We ran r2SCAN molecular dynamics on the recoil ejection of SiCl3 from the surface of H-passivated Si0.5Ge0.5(100)-2×1 (one H on every dimer atom) after an uptake of 2.4 HCl/nm² (T = 0 K, supercell area 1.22 nm², one trajectory following a 3.928 eV outward normal recoil of the whole SiCl3 species, with its Si atom 1.08 Å deeper than the topmost atom and 1 Si–Ge bond to the surface) and found that its magnetic moment within the SiCl3's atomic spheres (at 22.79 fs) is 0.00 μB, its magnetic moment within the SiCl3's atomic spheres (at 46.99 fs) is 0.00 μB, its magnetic moment within the SiCl3's atomic spheres (at 77.79 fs) is 0.00 μB, its magnetic moment within the SiCl3's atomic spheres (at 119.59 fs) is 0.00 μB and its magnetic moment within the SiCl3's atomic spheres (at 185.59 fs) is 0.45 μB.